Computed values

We ran PBEsol on Si substituting for Co at the coincidence interface of B20 CoSi(001) with N-terminated TiN(111) (one antisite atom per 1.15 nm², matched at 6:15 surface cells, rotated by 0°, TiN strained by 1.5% and -2.4%) (remark: not checked against measurements; an idealized interface, with no sites tried inside the TiN; the interface was relaxed in a higher electronic state) and found that its segregation energy from a substitutional site in bulk CoSi (negative if bound) (most stable site) is -2.98 eV.
We ran r2SCAN on Cl substituting Si at the coincidence heterointerface of B20-structure CoSi(001) with O-terminated α-quartz SiO2(0001) (one solute atom per 1.54 nm², with SiO2 strained 2.9% and 1.8% to fit a 8:7 surface-cell match at 0° rotation) (remark: not checked against measurements; an idealized interface, with no sites tried inside the SiO2; the partner has distorted; the host has moments that may be an artifact; the interface was relaxed in a higher electronic state; the solute relaxes over 1 Å off that site) and found that its segregation energy from a substitutional site in bulk CoSi (negative if bound) (most stable site) is -5.07 eV.